A surface Ti atom (bonded to 5 O, and to N of the adsorbate; 0.7 Å below the adsorbate-free surface's top heavy atom; one of 2 alike) beside intact adsorbed SiMe2(NMe2)2 on bare (101) surface of anatase TiO$_{2}$ (coverage 0.86 × 10¹⁴ cm⁻²) was studied in r²SCAN+rVV10, where its Ti-O bond length (min) equals 1.84 Å, its largest bond length d(Ti–O) equals 2.06 Å and its Ti(surface)-N(adsorbate) bond distance equals 2.42 Å.
Within r2SCAN, a regular Si-O bond near the interface of SiO2 on the polar faces of Al0.25Ga0.75N (1.4 Å into the amorphous SiO2 from interface 2, the N face, (000-1), of Al0.25Ga0.75N against SiO2, total charge 0, reaction: Si-O + H2 → Si-H + H-O) (remark: one path at one site in one model; the bonds that change differ from those named; the reactants have a lower arrangement; not checked against measurements) is found to have an IS energy referenced to the separated reactants, neutral site and gas-phase H$_{2}$ of 0.02 eV.
Within r2SCAN, polar orthorhombic (Pca21) ZrO2 (clamped to the polar phase's (101) plane at +1% biaxial strain, in its own lowest orientation) (remark: not checked against measurements) is found to have a ΔE relative to the polar Pca2_1 film of -0.4 meV per formula unit.
The Be$_{\mathrm{In}}$–P$_{\mathrm{In}}$ complex in cubic InP (#216) (charge 0, Cs symmetry, local vibrational mode: the 8th highest of 13 found about its light atoms, mostly of atoms other than the defect's Be and P, in a phonon gap) was studied in r2SCAN (remark: its lab check passed, but had no case like this; further local modes may be missing), where its wave number within the harmonic approximation equals 258 cm^-1.
Within ωB97M-V//ωB97X-D3(BJ), the gas-phase dissociative ionization e⁻ + W(vtms)(CO)4 → W(vtms)(CO)3⁺ + CO + 2 e⁻ (vtms: vinyltrimethylsilane) (remark: not checked against measurements; far from the other functionals) is found to have a thermochemical reaction threshold ΔE(0 K) of 8.30 eV.
Within rev-vdW-DF2, Hf(CH$_{3}$O)* on Hf/N-terminated HfN(100) is found to have an adsorbate net charge from Bader charge analysis of -0.02 e, an adsorbate-induced work function change, one adsorbate per 1.03 nm² of -0.07 eV and a highest adsorbate normal-mode frequency (harmonic approximation) of 2976 cm^-1.
Within harmonic transition-state theory on RPBE//rev-vdW-DF2, the splitting of surface-bound CH$_{3}$CH$_{2}$OH into surface-bound CH$_{2}$CH$_{2}$OH and one hydrogen adatom on ruthenium (0001) precovered with methylcyclopentadienyl at an areal density of 1.9 nm⁻² (slab area 1.59 × 10⁻¹⁴ cm² per cell) (remark: any barrier to entering the layer is left out) is found to have a log10 of the reactive sticking probability at 300 °C, assuming no blocking by the layer of -15.8.
Within r²SCAN+rVV10, NF$_{3}$ at the CH$_{3}$-terminated Si(111) surface, one CH$_{3}$ per topmost Si (0.87 intact molecules per nm²) is found to have a Q$_{Bader}$(adsorbate), net of -0.01 e and a vacuum level shift upon adsorption of -0.08 eV.
An O atom (bonded to 2 Ga and 1 Zn; 2.70 Å from the defect) at interstitial H (charge -1; as H on metal; nearest metals Ga at 1.7 Å, Ga at 1.9 Å, Ga at 2.8 Å, Ga at 2.9 Å and In at 3.3 Å) in amorphous mixed oxide of indium, gallium and zinc in the atomic proportions 3:2:1 was studied in HSE06 on r²SCAN geometries (remark: such values missed their lab check; a learned potential made the glass; usually not the lowest form at this charge), where its oxygen-17 quadrupolar coupling C_Q equals 5.79 MHz.
Within r²SCAN+rVV10, the band of the bend of OH bonded to two Al (the 3rd highest in wavenumber of 4 such; 2 modes per cell) at the reacting site before the step Ru(chd)(CO)3 → Ru(chd)(CO)2* + CO (chd = 1,3-cyclohexadiene) on (0001)-oriented α-Al$_{2}$O$_{3}$ with a hydroxylated surface (15.3 bridging OH sites/nm²) (computational cell 1.4 nm² in area) (remark: such values missed their lab check in r2SCAN+rVV10; less sure, as it couples to atoms that were held) is found to have a harmonic vibrational frequency of the band's lowest mode of 807 cm^-1 and an ω$_{harm}$ (highest mode of the band) of 813 cm^-1.
Within harmonic transition-state theory on r²SCAN+rVV10//rev-vdW-DF2, the step Mo(C$_{6}$H$_{6}$)$_{2}$* → Mo(cyclo[CCHCHCHCHCH])(C$_{6}$H$_{6}$)* + H* on Mo(321) at a CO precoverage of 6.6 × 10¹⁴ cm⁻² (slab area 1.67 × 10⁻¹⁴ cm² per cell) (remark: the same calculation in rev-vdW-DF2 missed its lab check on clean surfaces' barriers; a bond is so stretched that an adsorbate may be little more than its pieces; may be too fast, as any rise to the separated fragments isn't counted) is found to have a log10 of the forward rate constant in s⁻¹ at 200 °C of 5.9, a log10 of the forward rate constant in s⁻¹ at 300 °C of 7.3 and a log10 of the forward rate constant in s⁻¹ at 400 °C of 8.2.
Within HSE06 on r²SCAN geometries, an In atom (bonded to 6 O; 3.53 Å from the defect) at interstitial H (charge -1; as H on metal; nearest metals Zn at 1.6 Å, In at 1.9 Å, Zn at 2.5 Å, Ga at 3.5 Å and Ga at 3.5 Å) in amorphous InGaZnO$_{4}$ (a-InGaZnO$_{4}$) (remark: such values missed their lab check, which had only other elements; a learned potential made the glass; usually not the lowest form at this charge) is found to have a ¹¹⁵In nuclear quadrupole coupling constant (C_Q) of 239 MHz.